TASK predicts that tetragonal GdCo2B2 (gadolinium cobalt boride) (I4/mmm) has a density of states within about 0.2 eV of the Fermi level of 0.309 states/eV per atom, a spin polarisation near the Fermi level of 1.25 % and a largest spin moment on one atom of 6.816 μB. DFT-PBEsol predicts that cubic intermetallic CaYAgAl (F-43m) has a density of states within about 0.2 eV of the Fermi level of 0.580 states/eV per atom, a mean Fermi velocity of 5.040 10⁵ m/s, a shear modulus (Hill average) of 25.88 GPa, a Young's modulus (Hill average) of 67.42 GPa, an elastic constant C11 of 72.03 GPa and an elastic constant C12 of 49.41 GPa. BLYP gives orthorhombic intermetallic La2In(001) surface (Pnma) (slab thickness = 14.6 Å) a density of states within about 0.2 eV of the Fermi level of 1.328 states/eV per atom. DFT (LDA) gives tetragonal intermetallic Ti4FeZn(110) surface (P4/mmm) (slab thickness = 4.2 Å) a density of states within about 0.2 eV of the Fermi level of 1.303 states/eV per atom, a spin polarisation near the Fermi level of 0.28 % and a largest spin moment on one atom of 0.525 μB. SG4 predicts that a thin film exposing the (010) face of intermetallic Nb3Ru (slab thickness ca. 9 Å, Miller indices {110} in the underlying cubic lattice, V substitution at the outermost Nb positions) (remark: doubtful) has a density of states within about 0.2 eV of the Fermi level of 1.121 states/eV per atom. r2SCAN-L predicts that hexagonal NaFeH3 (sodium iron hydride) (P63/mmc) has a density of states within about 0.2 eV of the Fermi level of 0.423 states/eV per atom, a spin polarisation near the Fermi level of -65.26 % and a largest spin moment on one atom of 1.820 μB. DFT (LDA) gives the (100) face of tetragonal SrMgPdSi2 (strontium magnesium palladium silicide) (I-4m2) (slab thickness = 6.3 Å) a density of states within about 0.2 eV of the Fermi level of 0.407 states/eV per atom. BEEF-vdW predicts that the (10-10) face of hexagonal Ca3RhGa3Ge2 (calcium rhodium gallium germanide) (P-62m) (slab thickness = 17.8 Å) has a density of states within about 0.2 eV of the Fermi level of 0.611 states/eV per atom.